DFT results

Task: estimate the PBE result for the (20-21) facet of CeB2 (space group P6/mmm, hexagonal).
Answer: surface energy 1.8 J/m2

Task: estimate the HSE06+D3 result for chalcopyrite zinc tin arsenide.
Answer: theoretical band gap 0.9 eV
In experiments on it, the band gap is 0.7 eV.

Q: What does VASP (PBEsol) give for ZnTe, doped with 10^17.5 cm⁻³ Cu, grown at 320 °C with anion share 1?
A: The log10 of the holes per cm³ is 17.41, the log10 of the solubility per cm³ is 19.63 and the supersaturation is -0.519 eV.

Task: estimate the PBE result for the (100) facet of Ca3SbO (space group Pm-3m, cubic).
Answer: surface energy 0.2 J/m2

Task: estimate the PET-OMat, on slabs that it relaxed and DFT didn't result for BaBi2O6 (space group P-31m, trigonal) (face: (0 0 1)).
Answer: mean surface energy of the equilibrium shape, from slabs that a learned potential alone relaxed 0.60 J/m², share of the equilibrium shape on its main form of face, from slabs that a learned potential alone relaxed 41 %, flatness of the equilibrium shape, from slabs that a learned potential alone relaxed 1.11, elongation of the equilibrium shape, from slabs that a learned potential alone relaxed 1, sphericity of the equilibrium shape, from slabs that a learned potential alone relaxed 0.94 and share of the equilibrium shape on {001}, from slabs that a learned potential alone relaxed 10 %

Task: estimate the PBE result for the (111) facet of lanthanum trihydride (space group Fm-3m, cubic).
Answer: surface energy 0.6 J/m2

Task: estimate the VASP (PBE) result for Ag deposited on Pd(100) at 210 K and 0.001 ML/s.
Answer: terrace barrier 0.474 eV, descent barrier 0.469 eV, log10 of the islands per cm² 12.92, seed left bare at 1 ML 23.2 % and atoms swapped into the seed 0.0 %

Q: What does r2SCAN+rVV10 give for Cs2AgRhCl6 (space group Fm-3m, cubic)?
A: The magnetic moment is 0.0 μB/atom.

Task: estimate the an independent-particle absorption spectrum (r2SCAN, shifted to HSE06's gap) result for Rb2CaMgCl6 (space group I4/m, tetragonal) (gap: HSE06, wavelength: 589, thickness: 500).
Answer: theoretical height of the onset of absorption above the band gap 0.29 eV, refractive index at 589 nm 1.68 and birefringence at 589 nm 0.003

Task: estimate the HSE06 momentum matrix elements and transition energies result for the Sr–O complex in GaN.
Answer: radiative electron capture coefficient 2.06 10⁻¹³ cm³/s

Task: estimate the PBEsol barriers and modes in the five-frequency model result for Tl impurity in Ag at 370 °C and +0.9 GPa (remark: positive pressure is hydrostatic tension).
Answer: log10 of the solute's D in cm²/s -13.87

Task: estimate the HSE06 result for BiCuTe2 (space group P-3m1, trigonal).
Answer: theoretical least direct gap 0.98 eV